Task: estimate the PBEsol result for PbCdCu2S4 (I-42m, no. 121).
Answer: N(E) within ~0.2 eV of EF 0.257 states/eV per atom, Voigt–Reuss–Hill shear modulus 20.77 GPa, polycrystalline Young's modulus (Hill) 56.58 GPa, second-order elastic constant C11 85.14 GPa, second-order elastic constant C12 60.48 GPa and second-order elastic constant C13 59.81 GPa

Q: What does PBEsol give for Al2InP3 (Imm2, no. 44) (at 2 GPa) (remark: without LO-TO splitting)?
A: The highest-frequency Γ mode without LO–TO splitting is 453 cm-1.

Task: estimate the PBEsol result for SnLiRbCl6 (P312, no. 149).
Answer: V/N 29.5 Å³ per atom

Task: estimate the PBEsol result for KBr2 (C2/m) (+4.5% biaxial strain in the (100) plane).
Answer: calculated minimum direct band gap 2.177 eV

Task: estimate the LDA result for PbSrNa2Br6 (R3, no. 146).
Answer: CBM effective mass 1.06 m_e

Q: What does PBEsol give for InAsSnS (R3m, no. 160)?
A: The V/N is 26.6 Å³ per atom.

Q: What does r²SCAN give for CaAl2Ga2O7 (P-1)?
A: The mean clamped-ion dielectric constant is 2.893 and the zero-frequency electronic refractive index (directional average) is 1.701.

Task: estimate the WC result for FeB-type TiSi (Pnma, no. 62).
Answer: calculated VBM–CBM gap 0.00 eV
As measured, TiSi (Pnma) has a band gap of 0 eV (metallic, no gap).

Q: What does PET-OMat-S+D3(BJ) (machine-learned potential) give for SnSr2I6 (C2/m, no. 12) ((001) biaxial strain, ε = +3%)?
A: The V/N is 45.0 Å³ per atom.

Q: What does SevenNet-l3i5 (machine-learned potential) give for GaPtSr (P63/mmc, no. 194) (remark: without LO-TO splitting)?
A: The highest-frequency Γ mode without LO–TO splitting is 184 cm-1.

Task: estimate the LDA result for SnAu4Ag (F-43m, no. 216).
Answer: compression modulus 133 GPa

Task: estimate the PBEsol result for IrTaGe (P-62m, no. 189) (in the unit cell of TaNiGe) (remark: doubtful).
Answer: bulk resistivity at room temperature 236.8 μΩ-cm